DFT results

Task: estimate the rev-vdW-DF2 result for Rh(CH3)F5 adsorbed on the Rh(111) surface (remark: some starts fell apart, so it may be short-lived).
Answer: total net Bader charge summed over the adsorbate atoms -1.22 e, work-function difference between the surface with and without the adsorbate, one adsorbate per 1.01 nm² 1.27 eV and wavenumber of the stiffest harmonic adsorbate mode 3085 cm-1

Q: What does PBEsol give for the [1-10] step on the (110) surface of WSi2 (C11b structure, unreconstructed, one layer high, from the vicinal (1 1 -1) surface with terraces 7.8 Å wide, second lowest-energy edge termination in PBEsol at midway chemical potentials, whose least coordinated atom is Si with 5 neighbours, stoichiometric, for the W atom with 7 neighbours within 3.13 Å)?
A: The z − z_bulk (z along the outward normal of the vicinal surface) is -0.12 Å, the mean bond strain with respect to the bulk crystal is -2.4 % and the centroid of the occupied d-projected DOS with respect to E_F is -2.35 eV.

Task: estimate the ωB97X-D3(BJ) result for gaseous Ru(Me-amd)⁺ (triplet, cation of: (N,N'-dimethylacetamidinato)ruthenium).
Answer: zero-point energy correction 3.580 eV

Q: What does r2SCAN+rVV10 give for diffusion of the Co self-interstitial along the coincidence interface of Si-terminated CoSi2(111) with two sheets of graphene (3:7 surface unit cell match, twist angle 10.9°, graphene strain 0.1% and 0.1%) (remark: the same calculation in r2SCAN missed its lab check; an idealized interface; not relaxed in its magnetic state)?
A: The segregation energy relative to the same defect in bulk CoSi2 (negative = favourable) is -0.26 eV.

Task: estimate the HSE06 (relaxed in HSE06) result for V_O in a-In-Ga-O (In:Ga = 3:1) (sample-averaged value) (remark: a learned potential made the glass; not checked against measurements; the RPA puts such levels lower in energy; some of its traps are shallow in r2SCAN, and may ionise in a larger cell).
Answer: trap depth below E_C of the (+2/0) level, with the energetically preferred site taken for each charge -0.47 eV

Task: estimate the PBE0-D3(BJ)//ωB97X-D3(BJ) result for the gas-phase ion-pair formation e⁻ + GaMe(vinyl) → Ga(vinyl)⁺ + CH3⁻ + e⁻ (remark: not checked against measurements).
Answer: thermodynamic threshold energy at 0 K 9.27 eV

Task: estimate the r2SCAN result for an O atom (bonded to 3 In and 1 Ga; 3.53 Å from the defect) at an O vacancy (charge 0; the missing O was bonded to 1 In, 1 Ga and 1 Zn; nearest metals Zn at 1.3 Å, Ga at 2.0 Å, In at 2.4 Å, Ga at 3.2 Å and Ga at 3.5 Å) in non-crystalline InGaZnO4 formed by cooling at 270 kelvin per picosecond (remark: not checked against measurements; a learned potential made the glass; with the core hole its sign may differ).
Answer: initial-state O 1s core-level binding energy shift relative to the O average in the defect-free film 0.06 eV and initial-state O 1s core-level binding energy shift relative to the same atom in the defect-free structure 0.04 eV

Q: What does ωB97M-V//ωB97X-D3(BJ) give for the formation of the SOF2⁺/F⁻ ion pair in electron collisions with free SOF3 molecules (remark: not checked against measurements)?
A: The thermodynamic threshold energy at 0 K is 9.76 eV.